Simulation summary

Q: What does OFR2 give for B$_\text{i}$ (q = 0) in Y$_2$TaPd$_9$ (space group P4/mmm) (pure-element reservoirs, 24-atom supercell) (remark: doubtful: it includes the strain energy of another functional's geometry)?
A: The defect formation energy is 0.11 eV.

Q: What does vdW-DF3-opt2 give for the (100) surface of AgCu3 (space group P4/nmm) (8.2 Å film)?
A: The workfunction is 4.70 eV.

Q: What does r²SCAN+D3(BJ) give for the (100) surface of Zr2Te (space group C2/m) (7.6 Å film)?
A: The workfunction is 4.01 eV.

Q: What does DFT (LDA) give for rhombohedral trinickel disulphide (remark: doubtful: it includes the strain energy of another functional's geometry)?
A: The formation energy per atom is -0.54 eV atom⁻¹.
Experimentally, Ni3S2 (R32) has a formation enthalpy of -216.3 kJ/mol (hexagonal, 298 K).